Calculated properties

a single sulfur adatom on bare WC(0001) ending in W was studied in r2SCAN+rVV10, where its nearest W neighbor distance in the transition-state geometry of the most favorable hop equals 2.37 Å, its transition-state height above the clean surface's topmost atom, for the lowest-barrier hop equals 1.81 Å, its q_Bader at the saddle point of the easiest hop equals -0.91 e and its adatom local spin magnetic moment, magnitude, by Hirshfeld analysis at the saddle of the minimum-barrier hop equals 0.00 Bohr magnetons.